At the DFT (PBEsol) level, rutile hafnia [P4₂/mnm, tetragonal] ((001) biaxial strain, ε = +0.8%) shows a lowest optical-branch frequency at the BZ center (negative for an imaginary mode) of 96.95 cm⁻¹, a relative permittivity εr (electronic contribution, averaged over directions) of 4.713, an orientationally averaged refractive index in the long-wavelength limit of 2.171 and a birefringence (ne − no) of 0.133. Measurements on unstrained HfO2 (phase not stated) find an electronic permittivity of 4 (refractive index squared) and a refractive index of 1.95 (infrared).
At the MACE-MPA-0 (machine-learned potential) level, Ir₃Co₅Si₈ [Cm, monoclinic] shows a lowest optical-branch frequency at the BZ center (negative for an imaginary mode) of 55.48 cm⁻¹.
At the PET-OMat-S (machine-learned potential) level, GeInSbSe₄ [I4̄m2, tetragonal] shows a lowest optical-branch frequency at the BZ center (negative for an imaginary mode) of -105.9 cm⁻¹.
According to PET-OMat-S (machine-learned potential), Ta2TiIrO8 [Imm2] has a lowest optical-branch frequency at the BZ center (negative for an imaginary mode) of 100.5 cm⁻¹.
According to GFN1-xTB (tight binding), an isolated sheet of MoSSe (+1.5% in-plane biaxial strain) has a lowest optical-branch frequency at the BZ center (negative for an imaginary mode) of 98.95 cm⁻¹.
At the EAM (force field) level, Fe₂PtNi [I4/mmm, tetragonal] shows a lowest optical-branch frequency at the BZ center (negative for an imaginary mode) of 137.8 cm⁻¹.
At the DFT (PBEsol) level, silver aluminium sulfide [P3m1, trigonal] (+2% uniaxial strain parallel to [11̄00]) shows a lowest optical-branch frequency at the BZ center (negative for an imaginary mode) of 44.36 cm⁻¹, a relative permittivity εr (electronic contribution, averaged over directions) of 8.043 and an orientationally averaged refractive index in the long-wavelength limit of 2.836. Measurements on unstrained AgAlS2 (chalcopyrite, I-42d) find a refractive index of 2.3.
At the PET-OMat-S+D3(BJ) (machine-learned potential) level, Ba₂SnTiO₆ [Fm3̄m, cubic] ((001) biaxial strain, ε = -1%) shows a lowest optical-branch frequency at the BZ center (negative for an imaginary mode) of 123.1 cm⁻¹.
According to DFT (PBEsol), TiAl [P-6m2] (-1% biaxial strain in the (0001) plane) has a lowest optical-branch frequency at the BZ center (negative for an imaginary mode) of 181.3 cm⁻¹.
According to rigid-ion Morse (force field), Sn2GeSiO8 [P-4m2] has a lowest optical-branch frequency at the BZ center (negative for an imaginary mode) of 26.89 cm⁻¹.
According to DFT (PBEsol), InBPAs [P3m1, trigonal] has a lowest optical-branch frequency at the BZ center (negative for an imaginary mode) of 61.76 cm⁻¹.
At the DFT (PBE) level, Pb₄TeSe₃ [Pm3̄m, cubic] (-1.2% uniaxial strain parallel to [111]) shows a lowest optical-branch frequency at the BZ center (negative for an imaginary mode) of -28.94 cm⁻¹.
According to SevenNet-0+D3(BJ) (machine-learned potential), K₂PbGeO₄ [C2, monoclinic] has a lowest optical-branch frequency at the BZ center (negative for an imaginary mode) of 52.91 cm⁻¹.
According to DFT (PBEsol), Sn₂TeS [P4/mmm, tetragonal] (lattice fixed to that of Pb₂TeS) has a lowest optical-branch frequency at the BZ center (negative for an imaginary mode) of -123.7 cm⁻¹.
According to DFT (PBE), LuCuNBr [P3m1, trigonal] has a lowest optical-branch frequency at the BZ center (negative for an imaginary mode) of -32.03 cm⁻¹.
At the PET-OMAD-S (machine-learned potential) level, La2CdGe [Amm2] shows a lowest optical-branch frequency at the BZ center (negative for an imaginary mode) of 44.04 cm⁻¹.
At the PET-OMAD-S+D3(BJ) (machine-learned potential) level, ZnSiN2 [P3m1] shows a lowest optical-branch frequency at the BZ center (negative for an imaginary mode) of 172.8 cm⁻¹.
At the DFT (PBEsol) level, AlGaO₃ [R3c, rhombohedral] ((112̄0) biaxial strain, ε = -2%) shows a lowest optical-branch frequency at the BZ center (negative for an imaginary mode) of 195.6 cm⁻¹, a relative permittivity εr (electronic contribution, averaged over directions) of 3.762 and an orientationally averaged refractive index in the long-wavelength limit of 1.940.
At the Tersoff (force field) level, SiGe [P3m1, trigonal] shows a lowest optical-branch frequency at the BZ center (negative for an imaginary mode) of 100.5 cm⁻¹.
At the DFT (PBE) level, Sr2MgWO6 [I4/m] (-2.4% biaxial strain in the (001) plane) shows a lowest optical-branch frequency at the BZ center (negative for an imaginary mode) of 81.60 cm⁻¹, a relative permittivity εr (electronic contribution, averaged over directions) of 4.362, an orientationally averaged refractive index in the long-wavelength limit of 2.089 and a birefringence (ne − no) of 0.022.
According to revPBE+D3(BJ), anti-CdCl2-type caesium oxide [R3̄m, rhombohedral] ((0001) biaxial strain, ε = -1.5%) has a lowest optical-branch frequency at the BZ center (negative for an imaginary mode) of 51.57 cm⁻¹.
At the PET-OMAD-S (machine-learned potential) level, In4P2AsSb [Cm] shows a lowest optical-branch frequency at the BZ center (negative for an imaginary mode) of 36.85 cm⁻¹.
At the BLYP level, NbW [Cmmm, orthorhombic] shows a lowest optical-branch frequency at the BZ center (negative for an imaginary mode) of 156.5 cm⁻¹.
At the DFT (PBEsol) level, an isolated sheet of Ge₂SSe (uniaxial strain εyy = +2%, y in-plane and ⊥ shortest lattice vector) shows a lowest optical-branch frequency at the BZ center (negative for an imaginary mode) of 79.14 cm⁻¹.